Simulation summary

When the (112̄0) LaAuAsH surface in #156 (8.7 Å thick layer) is calculated with r2SCAN (remark: doubtful: it includes the strain energy of another functional's geometry), the γ_surf is 0.7 J m-2.
We ran HSE06 on a neutral S vacancy (next to 2 Sn and 1 Zr) in HfZrSn2S8 in C2/m (24-atom cell) and found that its calculated largest energy gap near the Fermi level is 0.445 eV and its calculated energy gap between occupied and unoccupied states is 0.000 eV.
We ran DD-r2SCANH on a Cuᵢ⁰ center in Rb₂CdNiF₆ in #225 (simulation box of 30 atoms) (remark: not the ground state; doubtful) and found that its calculated largest energy gap near the Fermi level is 3.179 eV.
We ran HSE12 on a V_Pt⁰ center in LaPt₂Al₃ in #191 (simulation box of 36 atoms) and found that its density of states within about 0.4 eV of the Fermi energy is 0.390 states/eV per atom.
We ran optPBE-vdW on Sn₄PtS₅Se₅ in #8 and found that its calculated electronic band gap is 0.8 eV.
When a 2D form of TaSe₂ (tantalum(IV) selenide) is calculated with HISS, the calculated energy gap between occupied and unoccupied states is 0.000 eV.
When a 2D form of Li₂TeI₆ in #148 (number of layers: 2) is calculated with r2SCAN+D3(BJ), the cleavage energy Ecl is 0.2 J m-2.
We ran PET-MAD-S 1.6 (machine-learned potential) on a V_Nb⁰ center in a sheet of TaNbAgS₄ (pure-element reservoirs, 28-atom supercell) and found that its energy of formation is 4.8 eV.